{"formula": "intermetallic TaAlSn", "sg": "No. 74", "xc": "LDA", "D(E) averaged from about 0.4 eV below to about 0.4 eV above E_F [states/eV per atom]": 0.457}
{"formula": "LuCo", "sg": "P21/m", "xc": "r²SCAN", "D(E) averaged from about 0.4 eV below to about 0.4 eV above E_F [states/eV per atom]": 1.003, "frequency of the highest optical mode at Γ in the computed cell [1/cm]": 288.4}
{"formula": "barium titanium sulfide (Ba3Ti2S6)", "sg": "No. 139", "xc": "MS-B86bl", "D(E) averaged from about 0.4 eV below to about 0.4 eV above E_F [states/eV per atom]": 0.542, "near-E_F spin polarization [%]": 40.72, "highest spin magnetic moment among all atomic sites [Bohr magnetons]": 0.344}
{"formula": "zirconium niobium nitride (ZrNb5N6)", "sg": "No. 155", "xc": "SCAN", "D(E) averaged from about 0.4 eV below to about 0.4 eV above E_F [states/eV per atom]": 0.309}
{"formula": "Zr2FeZn3", "sg": "R-3m", "xc": "r²SCAN", "D(E) averaged from about 0.4 eV below to about 0.4 eV above E_F [states/eV per atom]": 0.669, "highest spin magnetic moment among all atomic sites [Bohr magnetons]": 2.661}
{"formula": "tantalum niobium nitride (TaNb2N3)", "sg": "No. 194", "xc": "SCAN", "D(E) averaged from about 0.4 eV below to about 0.4 eV above E_F [states/eV per atom]": 0.208}
{"formula": "Sr2LaAl9", "sg": "R-3m", "xc": "LDA", "D(E) averaged from about 0.4 eV below to about 0.4 eV above E_F [states/eV per atom]": 0.464}
{"formula": "hafnium tantalum niobium germanide (Hf2TaNbGe2)", "sg": "No. 71", "xc": "r²SCAN", "D(E) averaged from about 0.4 eV below to about 0.4 eV above E_F [states/eV per atom]": 0.443, "frequency of the highest optical mode at Γ in the computed cell [1/cm]": 280.0}
{"formula": "Mn2ReFeB4", "sg": "Pm", "xc": "PBEsol+SOC", "D(E) averaged from about 0.4 eV below to about 0.4 eV above E_F [states/eV per atom]": 0.598, "highest spin magnetic moment among all atomic sites [Bohr magnetons]": 2.194, "magnitude of the largest atomic orbital magnetic moment [Bohr magnetons]": 0.066}
{"formula": "L12 Pt3In", "xc": "r2SCAN+SOC", "D(E) averaged from about 0.4 eV below to about 0.4 eV above E_F [states/eV per atom]": 0.656}
{"formula": "Mg2CaBN3", "sg": "No. 194", "case": "-1.5% biaxial strain in the (0001) plane", "xc": "vdW-DF-cx", "D(E) averaged from about 0.4 eV below to about 0.4 eV above E_F [states/eV per atom]": 0.178}
{"formula": "intermetallic Mg2LaZnHg", "sg": "No. 63", "xc": "r²SCAN", "D(E) averaged from about 0.4 eV below to about 0.4 eV above E_F [states/eV per atom]": 0.696, "frequency of the highest optical mode at Γ in the computed cell [1/cm]": 260.6}
{"formula": "Si5C", "sg": "No. 187", "xc": "r2SCAN-L", "D(E) averaged from about 0.4 eV below to about 0.4 eV above E_F [states/eV per atom]": 0.108}
{"formula": "barium platinum germanide (BaPtGe3)", "sg": "No. 42", "xc": "PBEsol", "D(E) averaged from about 0.4 eV below to about 0.4 eV above E_F [states/eV per atom]": 0.328}
{"formula": "intermetallic Ta10VMo", "sg": "No. 139", "xc": "LDA", "D(E) averaged from about 0.4 eV below to about 0.4 eV above E_F [states/eV per atom]": 1.291}
{"formula": "La3YGePTe2", "sg": "No. 6", "xc": "r²SCAN", "D(E) averaged from about 0.4 eV below to about 0.4 eV above E_F [states/eV per atom]": 0.317, "frequency of the highest optical mode at Γ in the computed cell [1/cm]": 249.7, "enthalpy of mixing ΔH_mix from the P2/m end members La4GePTe2 and Y4GePTe2 [meV per atom]": 19.23}
{"formula": "LaYCu2In6", "sg": "Amm2", "xc": "WC", "D(E) averaged from about 0.4 eV below to about 0.4 eV above E_F [states/eV per atom]": 0.321}
{"formula": "Ir2AuZn3", "sg": "P4/mmm", "xc": "HSE06", "D(E) averaged from about 0.4 eV below to about 0.4 eV above E_F [states/eV per atom]": 0.223}
{"formula": "Sc3IrPt2", "sg": "C2/m", "xc": "BLYP", "remark": "doubtful: the cells may differ in a second way, such as a distortion that only some of them made, so their differences needn't come from the stated change", "D(E) averaged from about 0.4 eV below to about 0.4 eV above E_F [states/eV per atom]": 0.582}
{"formula": "intermetallic Ta3Au2", "sg": "No. 139", "xc": "r²SCAN", "D(E) averaged from about 0.4 eV below to about 0.4 eV above E_F [states/eV per atom]": 0.558}
{"formula": "palladium indium fluoride (Pd2InF8)", "sg": "No. 12", "case": "-1% uniaxial strain along [010]", "xc": "HISS", "D(E) averaged from about 0.4 eV below to about 0.4 eV above E_F [states/eV per atom]": 0.108, "strain-induced change in total energy [meV per atom]": 0.625, "σ (uniaxial, tension positive) [GPa]": -1.440}
{"formula": "yttrium silver oxide (Y2AgO2)", "sg": "No. 69", "xc": "HISS", "D(E) averaged from about 0.4 eV below to about 0.4 eV above E_F [states/eV per atom]": 0.150}
{"formula": "Y3Zr2TiN6", "sg": "C2/m", "xc": "WC", "D(E) averaged from about 0.4 eV below to about 0.4 eV above E_F [states/eV per atom]": 0.296}
{"formula": "lanthanum mercury hafnium arsenide (LaHgHfAs3)", "sg": "No. 11", "xc": "optB86b-vdW", "D(E) averaged from about 0.4 eV below to about 0.4 eV above E_F [states/eV per atom]": 0.267}
{"formula": "GeCSi6", "sg": "No. 6", "xc": "r²SCAN", "D(E) averaged from about 0.4 eV below to about 0.4 eV above E_F [states/eV per atom]": 0.081, "frequency of the highest optical mode at Γ in the computed cell [1/cm]": 685.0, "enthalpy of mixing ΔH_mix from the P2/m end members GeSi3 and CSi3 [meV per atom]": 13.18}
{"formula": "CoNi2", "sg": "Fmmm", "xc": "PBEsol", "D(E) averaged from about 0.4 eV below to about 0.4 eV above E_F [states/eV per atom]": 1.150, "near-E_F spin polarization [%]": -63.14, "highest spin magnetic moment among all atomic sites [Bohr magnetons]": 1.701}
{"formula": "titanium selenide (Ti3Se2)", "sg": "No. 139", "xc": "rSCAN", "D(E) averaged from about 0.4 eV below to about 0.4 eV above E_F [states/eV per atom]": 0.533}
{"formula": "Ge2SSe3", "sg": "No. 2", "case": "on the lattice of Hf2SSe3", "xc": "TM", "D(E) averaged from about 0.4 eV below to about 0.4 eV above E_F [states/eV per atom]": 0.416}
{"formula": "intermetallic MoMn2Pt", "sg": "No. 12", "xc": "r²SCAN", "remark": "doubtful", "D(E) averaged from about 0.4 eV below to about 0.4 eV above E_F [states/eV per atom]": 0.662, "near-E_F spin polarization [%]": -36.35, "highest spin magnetic moment among all atomic sites [Bohr magnetons]": 2.843}
{"formula": "In4SiGeS2Te4", "sg": "No. 38", "case": "at 1 GPa", "xc": "HSE06", "D(E) averaged from about 0.4 eV below to about 0.4 eV above E_F [states/eV per atom]": 0.339}
{"formula": "InS", "sg": "Cmcm", "xc": "HSE06", "D(E) averaged from about 0.4 eV below to about 0.4 eV above E_F [states/eV per atom]": 0.311}
{"formula": "nickel platinum telluride (NiPt2Te6)", "sg": "No. 148", "xc": "HSE12", "D(E) averaged from about 0.4 eV below to about 0.4 eV above E_F [states/eV per atom]": 0.284}